Within PBE, Zr6Co7Sn16 (Fm-3m, No. 225) is found to have a calculated lowest unoccupied minus highest occupied band energy on the Brillouin-zone sampling grid (can exceed the band gap, 0 if smaller than 0.1 eV) of 0.00 eV.
Within PBE, ErCo2BP (Cmcm) (remark: 4f levels left out) is found to have a calculated lowest unoccupied minus highest occupied band energy on the Brillouin-zone sampling grid (can exceed the band gap, 0 if smaller than 0.1 eV) of 0.00 eV.
Within PBE, ReCo2Si7 (Cmcm, No. 63) is found to have a calculated lowest unoccupied minus highest occupied band energy on the Brillouin-zone sampling grid (can exceed the band gap, 0 if smaller than 0.1 eV) of 0.00 eV.
MnZn3Fe8O16 (P-4m2) was studied in PBE+U, where its calculated lowest unoccupied minus highest occupied band energy on the Brillouin-zone sampling grid (can exceed the band gap, 0 if smaller than 0.1 eV) equals 1.72 eV.
Within PBE+U, YAgCoF6 (P321, No. 150) is found to have a calculated lowest unoccupied minus highest occupied band energy on the Brillouin-zone sampling grid (can exceed the band gap, 0 if smaller than 0.1 eV) of 2.73 eV.
Na6TiV2F18 (P-3m1, No. 164) was studied in r2SCAN, where its calculated lowest unoccupied minus highest occupied band energy on the Brillouin-zone sampling grid (can exceed the band gap, 0 if smaller than 0.1 eV) equals 0.67 eV.
TlNiGaF6 (P-31c, No. 163) was studied in PBE+U, where its calculated lowest unoccupied minus highest occupied band energy on the Brillouin-zone sampling grid (can exceed the band gap, 0 if smaller than 0.1 eV) equals 3.77 eV.
CaFeV3O8 (Cmc2_1, No. 36) was studied in PBE+U, where its calculated lowest unoccupied minus highest occupied band energy on the Brillouin-zone sampling grid (can exceed the band gap, 0 if smaller than 0.1 eV) equals 0.28 eV.
Within PBE, LuMn6Al6 (Immm, No. 71) is found to have a calculated lowest unoccupied minus highest occupied band energy on the Brillouin-zone sampling grid (can exceed the band gap, 0 if smaller than 0.1 eV) of 0.00 eV.
Within r2SCAN, ErMn2F8 (I-42m, No. 121) (remark: 4f levels left out) is found to have a calculated lowest unoccupied minus highest occupied band energy on the Brillouin-zone sampling grid (can exceed the band gap, 0 if smaller than 0.1 eV) of 0.00 eV.
Within PBE+U, CaCo11O16 (P-4m2, No. 115) is found to have a calculated lowest unoccupied minus highest occupied band energy on the Brillouin-zone sampling grid (can exceed the band gap, 0 if smaller than 0.1 eV) of 1.83 eV.
Within r2SCAN, CaCuCrF6 (P-31c, No. 163) is found to have a calculated lowest unoccupied minus highest occupied band energy on the Brillouin-zone sampling grid (can exceed the band gap, 0 if smaller than 0.1 eV) of 0.42 eV.